DFT results

| Crystal | Space group | Theory | Result |
|---|---|---|---|
| Zr2RuAl3 | R-3m | r2SCAN | C_abs/V of a small sphere in water (400–700 nm) 18 μm²/μm³; C_abs/V of a small sphere in water (700–1350 nm) 4.9 μm²/μm³ |
| Mg8AgAu2 | No. 71 | r2SCAN | spectral reflectance R(λ) at 450 nm 74 %; spectral reflectance R(λ) at 550 nm 72 %; spectral reflectance R(λ) at 633 nm 66 %; spectral reflectance R(λ) at 650 nm 65 % |
| Y4ZrP5 | No. 139 | r2SCAN | B0 99 GPa |
| hexagonal MnNiGe | P63/mmc | r2SCAN | elastic constant C11 267 GPa; elastic constant C12 123 GPa; elastic constant C13 77.0 GPa; elastic constant C33 186 GPa; elastic constant C44 59.1 GPa |
| TiIrIn | No. 12 | r2SCAN | average interband ε₂ between 800 and 2500 nm 31 |
| Pr2Ni7P4 | No. 31 | r2SCAN | interband contribution to ε2 at 3 eV 9.9; interband contribution to ε2 at 5 eV 7.9 |
| HfTa5B4 | No. 83 | r2SCAN | computed electronic band gap 0.00 eV |
| Rb2BeSnTe4 | No. 70 | r²SCAN+rVV10 | heat of formation -0.68 eV/atom |
| C10H10Cl2N2OS | No. 2 | r²SCAN+rVV10 | cell volume per atom 10.8 Å3/atom |
| ZrTiNi | No. 62 | r2SCAN | C_abs/V of a small sphere in water (400–700 nm) 11 μm²/μm³; C_abs/V of a small sphere in water (700–1350 nm) 4.5 μm²/μm³ |
| Fe6Ni5Pd | No. 65 | r2SCAN | electric field gradient Vzz at Pd -0.57 ×10²¹ V/m²; palladium electric field gradient (EFG) asymmetry parameter 0.01; Pd NQCC (absolute value) 9.08 MHz; highest pure quadrupole resonance frequency of palladium 2.73 MHz |
| Sr2FeTeO6 | P-1 | r²SCAN+U | hole effective mass at 4° from [110] 3.9 m_0; hole effective mass at 4° from [101] 4.2 m_0; hole effective mass at 2° from [011] 34 m_0 |
| Sc4Te4Se | No. 12 | r²SCAN+rVV10 | plasma energy ħω_p 2.80 eV; Fermi velocity vF (rms) 4.16 ×10⁵ m/s; interconnect figure of merit ρλ 27.3 ×10⁻¹⁶ Ω m²; minimum plasma frequency 2.21 eV; maximum plasma frequency 3.11 eV; resistivity–mean free path product along the best axis 22.7 ×10⁻¹⁶ Ω m² |
| Ba6AuAs2N | P21/c | r²SCAN+rVV10 | mean Bader basin volume V_Bader of Ba 32.0 Å3; mean Bader basin volume V_Bader of Au 44.5 Å3; mean Bader basin volume V_Bader of As 46.2 Å3; mean Bader basin volume V_Bader of N 20.5 Å3 |
| PbIn2Cl4 | No. 55 | HSE06 | computed smallest direct band-gap energy Eg,dir 2.89 eV; computed band gap with SOC 2.59 eV; computed lowest direct energy gap with spin–orbit effects 2.76 eV |
| LiGaSi2O6 | No. 15 | r2SCAN | hull distance 13 meV atom⁻¹; E_coh 5.79 eV/atom; density ρ 3.74 g cm⁻³ |
| La2PdAuGe2 | No. 187 | r2SCAN | ⟨q_Bader⟩(La) 1.65 e; ⟨q_Bader⟩(Pd) -0.91 e; ⟨q_Bader⟩(Au) -1.06 e; ⟨q_Bader⟩(Ge) -0.66 e |
| AuCr4S8 | F-43m | r2SCAN | C_abs/V of a small sphere in water (400–700 nm) 10 μm²/μm³; C_abs/V of a small sphere in water (700–1350 nm) 13 μm²/μm³ |
| Ru4ZnSi3 | No. 123 | r2SCAN | maximum ρλ over the transport axes 10.2 ×10⁻¹⁶ Ω m² |
| Sm3BeCrS7 | P63 | r2SCAN | samarium 5d occupation number per atom 1.8; chromium 3d occupation number per atom 4.7; mean energy of the filled chromium 3d states measured from the valence band edge -2.38 eV; sulfur 3p occupation number per atom 4.7; mean energy of the filled sulfur 3p states measured from the valence band edge -2.31 eV |
| Co2Mn3Ti(PO4)6 | No. 1 | r²SCAN+U | electric field gradient Vzz at Ti -0.83 ×10²¹ V/m²; titanium electric field gradient (EFG) asymmetry parameter 0.08; Ti NQCC (absolute value) 4.93 MHz; highest pure quadrupole resonance frequency of titanium 1.06 MHz |
| CsTa4S8 | R-3m | r²SCAN+rVV10 | cell volume per atom 26.6 Å3/atom |
| Ca2MgIn8 | No. 123 | r2SCAN | B0 41 GPa |
| Ba3Dy4O9 | No. 155 | r2SCAN | elastic constant C11 194 GPa; elastic constant C12 88.5 GPa; elastic constant C13 59.8 GPa; elastic constant C33 211 GPa; elastic constant C44 40.7 GPa; elastic constant C14 -4.4 GPa |